Computed values

W [Im-3m, cubic], Pd solute substituting for W at the screw dislocation with Burgers vector 1/2⟨111⟩, Burgers vector 1/2⟨111⟩, line along ⟨111⟩, one defect per 8.2 Å of line | GGA-PBEsol | distance between Pd and its closest neighboring atom at the core: 2.67 Å | q_Löwdin(Pd) at the dislocation core: 0.32 e | distance of the lowest-energy site from the dislocation core centre: 1.6 Å | excess Voronoi volume of its most stable site in the clean dislocation core: 3.4 %
Rh [Fm-3m], Pd on Rh's site at the 1/2⟨110⟩ edge dislocation, Burgers vector 1/2⟨110⟩, line along ⟨112⟩, glide plane (111), one defect per 9.3 Å of line | GGA-PBEsol | bulk value of the shortest Pd bond length: 2.69 Å | Lowdin charge of Pd, bulk: 0.25 e
Mo [Im-3m, cubic], substitutional Pd on the Mo site at the 1/2⟨111⟩ edge dislocation, Burgers vector 1/2⟨111⟩, line along ⟨112⟩, glide plane (110), one defect per 7.7 Å of line | GGA-PBEsol | distance between Pd and its closest neighboring atom at the core: 2.51 Å | q_Löwdin(Pd) at the dislocation core: 0.30 e | distance of the lowest-energy site from the dislocation core centre: 0.7 Å | excess Voronoi volume of its most stable site in the clean dislocation core: -3.3 %
Ir [Fm-3m, cubic], palladium replacing iridium at the 60-degree (1/2)⟨110⟩ dislocation, Burgers vector 1/2⟨110⟩, line along ⟨110⟩, glide plane (111), one defect per 8.1 Å of line | GGA-PBEsol | bulk value of the shortest Pd bond length: 2.73 Å | Lowdin charge of Pd, bulk: 0.24 e